Simulation summary

Compound & Case & Method & Remark & Arrhenius desorption energy E_des of the gaseous product, T = 250 °C [eV] & log10 of the prefactor of desorption of the gaseous product in s⁻¹ at 250 °C & log10 of the desorption rate constant of the gaseous product in s⁻¹ at 250 °C \\
\hline
amorphous SiO2 with 4.1 OH per nm² & reaction O-H* + Hf(OtBu)4 → O-Hf(OtBu)3* + tBuOH (Hf(OtBu)4 = tetrakis(tert-butoxo)hafnium) at a full inhibitor layer of acetic acid (bound by AcOH + OH* → C2H3O2* + H2O; 3.4 per nm²), less one molecule per cell,, 1.45 nm² cell, gas at 10 Pa & transition-state theory on r²SCAN+rVV10 & not checked against measurements; one patch of a glass that a learned potential made; the separated products may be too high; the slab has a lower form; with estimated vibrations & 0.51 & 15.4 & 10.5 \\